Formula, Symmetry, System, Method, Remark, Mean outward relaxation of the nearest neighbours around the defect [Å], Maximum host-atom displacement [Å]
SrPb2F6, Immm, "neutral F vacancy (V_{F}) (10-fold site), supercell of 36 atoms", HSE06, -, -0.047, 0.271
CrPd5P, P4/mmm, "neutral P-on-Cr antisite, 28-atom cell", r²SCAN, -, -0.030, 0.159
Ca2MgAu4Ga3, P-4m2, "neutral Au vacancy (site 3 of 3), 30-atom cell", r²SCAN, -, -0.134, 0.338
Y2HfZrN4, P2/m, "neutral Hf-on-Zr antisite defect (Hf_{Zr}), supercell of 64 atoms", r²SCAN, -, -0.031, 0.031
Mg3La4, Cmmm, "neutral Mg vacancy (V_{Mg}) (site 1 of 2), supercell of 28 atoms", r²SCAN, -, -0.088, 0.252
MgPt6Pd, Fm-3m, "neutral Pd vacancy (V_{Pd}), supercell of 32 atoms", r²SCAN, -, -0.058, 0.058
Cr3Co, Pm-3n, "neutral Co-on-Cr antisite defect (Co_{Cr}), supercell of 32 atoms", r²SCAN, doubtful, -0.004, 0.041
YWN3, R3c, "neutral Y-on-W antisite defect (Y_{W}), supercell of 40 atoms", r²SCAN, -, 0.298, 0.382
LaCoC, P42/mmc, "neutral Co vacancy, 24-atom cell", r²SCAN, -, 0.107, 0.107
La5Ir2O12, C2/m, "neutral La vacancy (V_{La}) (site 3 of 3), supercell of 38 atoms", r²SCAN, -, 0.247, 0.412
LaRhPdGa2, P4/nmm, "neutral Rh vacancy (V_{Rh}), supercell of 30 atoms", r²SCAN, -, -0.190, 0.209
Zr3TaN4, R-3m, "neutral Zr vacancy (V_{Zr}) (site 1 of 2), supercell of 32 atoms", r²SCAN, -, 0.103, 0.152